DFT results

Q: What does PBEsol give for Co$_{12}$MoTaTi$_2$ in Fmm2, No. 42 (at 2.5 GPa)?
A: The theoretical band gap is 0.0 eV.